First-principles data

monoclinic As2Se3 in P21/c, Au on As's site, on the 4e site with 3 Se neighbours at a mean 2.43 Å by r2SCAN+rVV10 => closest gold–selenium distance, charge state -1 2.43 angstrom, Δr(Au) from the lattice site, q = -1 1.00 angstrom, closest gold–selenium distance, charge state -2 2.44 angstrom, Δr(Au) from the lattice site, q = -2 1.34 angstrom